Calculated properties

At the r²SCAN+rVV10 level, HNMe2 adsorbed on a free sheet of graphene (not dissociated, surface concentration 0.77E14 cm-2) shows a nearest nonbonded approach of adsorbate N to surface C of 3.27 angstrom and a largest adsorption-induced change in C-H bond length of -0.011 angstrom. At the r²SCAN+rVV10 level, the reaction Ru(acac)2(CO)2 → Ru(acac)2(CO)* + CO (Ru(acac)2(CO)2 = bis(acetylacetonato)dicarbonylruthenium) on AlN(0001) with θ(NH$_{2}$) = 0.75 and θ(NH$_{3}$) = 0.25 per top-layer Al atom (1.00 nm² surface unit cell) (remark: the polar slab has an unscreened field) shows a bond distance of the new Ru-N bond in the final state of 2.34 angstrom.